According to r2SCAN meta-GGA, Rh3Pd3In2Si (P-62m) has a total magnetic moment per atom of 0.00 μ_B/atom. According to r2SCAN meta-GGA, SrCoMnThO6 (P-1) has a total magnetic moment per atom of 0.60 μ_B/atom.